Calculated properties

formula	space group	case	method	result
Co3 Ti1 (0001)	P6_3/mmc	6.2 Å thick	MEAM (force field)	surface formation energy 2.46 J m⁻²
Au2 Nb3	I4/mmm	-	OFR2	DOS within ~0.4 eV of EF 0.662 states/eV per atom